Calculated properties

formula	space group	theory	total magnetic moment per atom [Bohr magnetons per atom]
PbZr2GeO8	I-42m	r2SCAN	0.00
perovskite lanthanum scandate	-	r2SCAN	0.00
Hg2CdGa2Sn6I14Br2Cl8	P-1, no. 2	HSE06+D3	0.00
Y2Ta3Ge4	Pnma	r2SCAN	0.00